Q: What does r2SCAN give for the 119Sn Mössbauer spectrum of monoclinic Ca2InIr2Sn3 in Cm, #8?
A: The average Mössbauer isomer shift (IS) referenced to CaSnO3 or SnO2 is 1.74 mm/s.

Q: What does r2SCAN give for the 119Sn Mössbauer spectrum of triclinic F4SnZn in P1, #1?
A: The average Mössbauer isomer shift (IS) referenced to CaSnO3 or SnO2 is 3.55 mm/s.

Task: estimate the r2SCAN result for the 119Sn Mössbauer spectrum of tetragonal Ba4O10Sn3 in I4/mmm, #139.
Answer: average Mössbauer isomer shift (IS) referenced to CaSnO3 or SnO2 0.09 mm/s

Q: What does r2SCAN give for the 119Sn Mössbauer spectrum of orthorhombic Cu2Sn7Sr3 in Cmmm, #65?
A: The average Mössbauer isomer shift (IS) referenced to CaSnO3 or SnO2 is 2.28 mm/s.

Task: estimate the r2SCAN result for the 119Sn Mössbauer spectrum of tetragonal LaMgSn2 in I-42m, #121.
Answer: average Mössbauer isomer shift (IS) referenced to CaSnO3 or SnO2 2.10 mm/s

Q: What does r2SCAN give for the 119Sn Mössbauer spectrum of La3Rh2Sn7 in Cmmm?
A: The average Mössbauer isomer shift (IS) referenced to CaSnO3 or SnO2 is 2.04 mm/s.

Task: estimate the r2SCAN result for the 119Sn Mössbauer spectrum of rhombohedral Ni3Sn2Ti2 in R3m, #160.
Answer: average Mössbauer isomer shift (IS) referenced to CaSnO3 or SnO2 1.36 mm/s

Q: What does r2SCAN give for the 119Sn Mössbauer spectrum of tetragonal Au2BaSn2 in P4/nmm, #129?
A: The average Mössbauer isomer shift (IS) referenced to CaSnO3 or SnO2 is 2.09 mm/s.

Q: What does r2SCAN give for the 119Sn Mössbauer spectrum of MgPt3Sn5 in C2/c?
A: The average Mössbauer isomer shift (IS) referenced to CaSnO3 or SnO2 is 1.86 mm/s.

Task: estimate the r2SCAN+rVV10 result for the 119Sn Mössbauer spectrum of monoclinic F2Sn in Cc, #9.
Answer: average Mössbauer isomer shift (IS) referenced to CaSnO3 or SnO2 3.64 mm/s

Task: estimate the r2SCAN result for the 119Sn Mössbauer spectrum of orthorhombic Ni4Sc3Sn4 in Immm, #71.
Answer: average Mössbauer isomer shift (IS) referenced to CaSnO3 or SnO2 1.72 mm/s

Q: What does r2SCAN give for the 119Sn Mössbauer spectrum of CeNiSn3 in Cmmm?
A: The average Mössbauer isomer shift (IS) referenced to CaSnO3 or SnO2 is 1.88 mm/s.